First-principles data

Compound; Case; Method; Remark; Et − Ev (+2/+1), a-Si3N4 [eV]
DB_N (Si–N–Si site) in the vicinity of the SiO2-on-Si3N4 interface; within non-crystalline Si3N4, 3.7 Å from interface no. 2; DFT (r2SCAN); "one site in one model; a metastable level in HSE06; the glass itself may hold the carrier; the defect moves or rebonds away from this site; the same calculation in HSE06 missed its lab check"; 0.07